Simulation summary

With SevenNet-0+D3(BJ) (machine-learned potential), we obtain for Ag$_{2}$F$_{6}$Re (P$\bar{3}$m1) (remark: doubtful: it relaxed to a cell whose proportions differ from the given one's by over 8%) a ΔH$_{f}$ of -1.47 eV per atom.
Calculations on Cu$_{2}$GeO$_{4}$Pb (I222) with DFT (PBEsol) yield a volume of 12.9 Å^3/atom.
Calculations on Mn3AlB4 (Pmmm) (-1% biaxial strain in the (001) plane) with DFT (PBEsol) yield an a of 2.767 angstrom, a unit cell dimension b of 2.888 angstrom, a lattice parameter c of 8.164 angstrom, a crystal density of 5.982 g cm⁻³, a mean NN distance of 1.945 angstrom and a shortest B nearest-neighbour distance of 1.722 angstrom.
Calculations on Cr$_{5}$Rh (P4/mmm) with DFT (PBEsol) (remark: doubtful) yield a net magnetization of 0.29 μ_B/atom.
Calculations on ordered Ta$_{0.5}$Nb$_{0.5}$C (C2/m) with DFT (r2SCAN) yield a volume of 13.1 Å^3/atom.
Calculations on RuSiZr (P$\bar{6}$2m) with PET-OMat-S (machine-learned potential) yield a ΔH$_{f}$ of -0.93 eV per atom.
Calculations on As$_{4}$Cu$_{2}$Mg$_{2}$Sr$_{3}$ (P$\bar{3}$m1) with DFT (r2SCAN) yield a ΔH$_{f}$ of -1.04 eV per atom.
Calculations on AlTiZn (P6$_{3}$/mmc) (ε_[1$\bar{1}$00] = +1%, uniaxial) with hybrid DFT (HSE06) (remark: doubtful) yield a density of electronic states g(E) within roughly 0.2 eV on either side of the Fermi level of 0.204 states/eV per atom.
With DFT (r2SCAN), we obtain for Au$_{5}$W (P$\bar{6}$2m) a density of electronic states g(E) within roughly 0.2 eV on either side of the Fermi level of 0.571 states/eV per atom.
With HSE06+D3(BJ), we obtain for C$_{16}$H$_{11}$ClO (P1) (ε_[010] = +0.75%, uniaxial) a calculated energy gap of 3.07 eV.
With SevenNet-0 (machine-learned potential), we obtain for BaO$_{6}$Rh$_{2}$ (P$\bar{3}$1m) a C$_{44}$ of 25.16 GPa, a Hill-averaged Poisson ratio of 0.387, a speed of sound (longitudinal, polycrystalline) of 4.573 km s⁻¹, a S-wave velocity of the polycrystalline material of 1.962 km s⁻¹ and a Debye temperature from elastic constants of 265.2 K.
With optPBE-vdW, we obtain for Fe$_{4}$Ga$_{3}$Ge (R3) a net magnetization of 0.84 μ_B/atom.